RbC₂O₂ [C2/m] by DFT-PBEsol => V/N 17 Å^3/atom
Ti6CN5 [R32] by DFT-PBEsol => V/N 10 Å^3/atom
Al6P2AsSb3 [P3m1] by rSCAN (remark: doubtful: it includes the strain energy of another functional's geometry) => ΔEf -0.4 eV per atom
Li₂GaAlO₄ [I-4] by DFT-PBEsol => V/N 10 Å^3/atom
NaRhSe₂ [R3m] by PET-OMat-S (machine-learned potential) => bulk modulus K 58 GPa
Cs₂SeSO₅ [P1] by SevenNet-l3i5 (machine-learned potential) => V/N 25 Å^3/atom
Mg3ZnCd2Cl6 [C2/m] by PET-OMat-S (machine-learned potential) => V/N 31 Å^3/atom
Hg₂Zn₂SeTe₃ [P-4m2] by BEEF-vdW => V/N 32 Å^3/atom
AgCuCdGeS₄ [I-4] by DFT (r2SCAN) => D_calc 4.726 g/cm³, average nearest-neighbor distance 2.328 Å, unit cell dimension a 5.611 Å, cell parameter along the c axis 10.82 Å, average Cd-site bond length (4 nearest neighbors) 2.569 Å
La2AgAuIn2Ga4 [C2] by DFT-PBEsol => V/N 22 Å^3/atom
Ti₃Ir₂NiZnAl₂ [Amm2] by DFT (r2SCAN) (remark: doubtful) => resistivity ρ at 300 K 161 uOhm cm
Cd₂HgBeS₄ [Pmm2] by DFT (r2SCAN) => calculated band gap Eg 1.3 eV